Calculated properties

formula & symmetry & theory & remark & result \\
\hline
cubic ScPtZn$_{2}$ intermetallic & Fm$\bar{3}$m & HSE06 hybrid DFT & doubtful: it includes the strain energy of another functional's geometry & enthalpy of formation -0.76 eV/atom \\
monoclinic SiSn$_{3}$O$_{8}$ & C2/m & HSEsol & - & theoretical energy gap 3.09 eV \\